When Hf incorporated on the Ti sublattice (8-fold site) in Ti3Co5 (space group #65) (sublattice concentration 1/12) is calculated with PET-OMat-S (machine-learned potential), the substitutional energy is 0.42 eV.
We ran mBEEF on Te incorporated on the S sublattice in Pd2AgS3 (space group #164) (sublattice concentration 1/18) (remark: doubtful: it includes the strain energy of another functional's geometry) and found that its substitutional energy is 0.12 eV.
When Al incorporated on the Hg sublattice (next to 1 Cl and 1 P) in Hg2PCl2 (space group #12) (sublattice concentration 1/12) is calculated with GGA-PBEsol, the substitutional energy is -1.66 eV.
When H incorporated on the O sublattice (next to 1 Si) in SnGeSi2O8 (space group #81) (sublattice concentration 1/16) is calculated with SevenNet-l3i5 (machine-learned potential), the substitutional energy is 3.61 eV.